Calculated properties

thermal ALD of TiN on N/Ti-terminated TiN(100) from Ti(CH3)2Cp2, then (CH3)2NNH2, doses: 10 Pa for 2 s then 100 Pa for 10 s, with 5 s purges
functional: a mean-field microkinetic model on r²SCAN+rVV10//rev-vdW-DF2 (worse than guessing on published processes)
remark: this model missed its lab check; the model lacks some of a nitride's states, so a lack of growth may be false; the model has no sink for the precursor's carbon, so any that stays limits growth; no growth of TiN; that may be false, as this functional puts deposition too far uphill
net N growth per cycle (100 °C): 0.00 atoms/nm²
net Ti growth per cycle (100 °C): 0.00 atoms/nm²
net N growth per cycle (200 °C): 0.00 atoms/nm²
net Ti growth per cycle (200 °C): 0.00 atoms/nm²